Formula	Space group	Case	Theory	Remark	Result
C6H8Al2O4	P-1	-	TM	doubtful: it includes the strain energy of another functional's geometry	heat of formation -0.75 eV per atom
CoPtNi2Si5	P3m1	-	hybrid DFT (HSE06)	-	density of states within about 0.2 eV of the Fermi energy 0.279 states/eV per atom
BaAu2Al2	P4/nmm	-	DFT (LDA)	-	density of states within about 0.2 eV of the Fermi energy 0.618 states/eV per atom
K2UO4 (potassium uranate)	I4/mmm	(100) in-plane biaxial strain of +3%	DFT (r2SCAN)	-	total energy per atom referenced to zero strain 13.60 meV per atom; average of the two in-plane principal stresses (tension taken as positive) 3.729 GPa